{"compound": "WHfNbO6", "space_group": "P312", "method": "PBEsol+SOC", "average DOS within approximately ±0.2 eV of the Fermi level [states/eV per atom]": 0.754}